## Mg3In2S6 (No. 146), calculated at 300 K
r²SCAN+rVV10 results
lattice contribution to the thermal conductivity parallel to a: 3.8 W/m·K
lattice thermal conductivity along [010]: 3.8 W/m·K
κ_lat (c axis): 4.4 W/m·K

## ordered RbI0.5Br0.375Cl0.125 (No. 166)
r²SCAN+rVV10 results
remark: without LO-TO splitting
highest Γ-point phonon frequency: 107 cm⁻¹

## Li2SnTeO6 (No. 34)
r2SCAN meta-GGA results
remark: without LO-TO splitting
highest Γ-point phonon frequency: 776 cm⁻¹

## Mn2TiS4 (No. 12), calculated at 300 K
r2SCAN meta-GGA results
median phonon mean free path for heat conduction: 13 nm
median group velocity vg of the heat carriers: 2.9 km/s
median relaxation time τ of the heat carriers: 4.5 ps